{"compound": "(101) surface of α-cristobalite SiO2 with 4.9 Q³ silanols per nm²", "system": "reaction O-TiBr3* + H2O → O-TiBr2(OH)* + HBr (co-reactant's ligand exchange; following O-H* + TiBr4 → O-TiBr3* + HBr; the grafted Ti is bonded to one O of the surface), calculated in a cell of 1.63 square nanometers", "method": "transition-state theory on HSE06-D3(BJ)//r2SCAN+rVV10 with a CCSD(T) cluster correction", "remark": "r2SCAN+rVV10 missed its lab check on barriers", "base-10 log of the elementary-step rate constant, in s⁻¹, from the adsorbed initial state at 400 °C": 4.8}
{"compound": "β-Si3N4(0001) (NH2: 6.0 nm⁻², NH: 6.0 nm⁻²)", "system": "etch step (*N)2SiF2 + HCl(g) + NH3(g) → (*N)SiClF2 + *NH + NH3(g) (HCl breaking the Si-N back bond, with NH3 as the proton's relay; once the site has reacted with 1 HF; the site also has a dative bond to *NH2), computational cell spanning 1.50 nm² in the surface plane", "method": "transition-state theory on r2SCAN+rVV10", "remark": "this method missed its lab check on barriers; a higher saddle may lie on the way; other bonds change too; the saddle covers only a later part of the step", "log base 10 of the per-second reaction rate constant of the adsorbed species at 25 °C": -35.4, "log base 10 of the per-second reaction rate constant of the adsorbed species at 250 °C": -15.4, "log base 10 of the per-second reaction rate constant of the adsorbed species at 600 °C": -4.9}
{"compound": "Si(100)-(2×1), with one NH2 and one H on each dimer, and every NH2 on the same side of the row", "system": "etch step (*Si)2(*SiH)Si(NH2) + HCl(g) → (*Si)2SiCl(NH2) + *SiH2 (HCl breaking the Si-Si dimer bond), 1.18 nm² cell", "method": "transition-state theory on RPBE//r2SCAN+rVV10", "remark": "r2SCAN+rVV10 missed its lab check on barriers; a higher saddle may lie on the way; a proton is already shared or passed in the adsorbed state", "log base 10 of the per-second reaction rate constant of the adsorbed species at 25 °C": -6.7}
{"compound": "bare Cu(110)", "system": "reaction N2H4 → NH2* + NH2* (dissociative adsorption), 1.08 nm² cell", "method": "transition-state theory on RPBE//r2SCAN+rVV10", "remark": "r2SCAN+rVV10 missed its lab check on barriers; a structure isn't fully relaxed", "log10[k(100 °C)/s⁻¹], starting from the adsorbed state": 4.7, "log10[k(200 °C)/s⁻¹], starting from the adsorbed state": 6.6, "log10[k(300 °C)/s⁻¹], starting from the adsorbed state": 7.9, "log10[k(400 °C)/s⁻¹], starting from the adsorbed state": 8.8}